Computed values

Q: What does r2SCANh give for Be2Sn2SbP3 in C2?
A: The cell volume per atom is 21.6 Å³ per atom.